DFT results

[optB88-vdW//rev-vdW-DF2] AlH2(acac) adsorbed on Cu(111), acac: acetylacetonate (remark: the same calculation in rev-vdW-DF2 missed its lab check on binding energies; some starts fell apart, so it may be short-lived): harmonic free energy of adsorption at 10 Pa (200 °C) = -0.03 eV, harmonic free energy of adsorption at 10 Pa (300 °C) = 0.24 eV, harmonic free energy of adsorption at 10 Pa (400 °C) = 0.52 eV
[rev-vdW-DF2] Al(C₂H₅)F₂(ads) on CoAl(110) with Al/Co termination (remark: this method missed its lab check on binding energies): harmonic free energy of adsorption at 10 Pa (200 °C) = -0.38 eV, harmonic free energy of adsorption at 10 Pa (300 °C) = -0.10 eV, harmonic free energy of adsorption at 10 Pa (400 °C) = 0.18 eV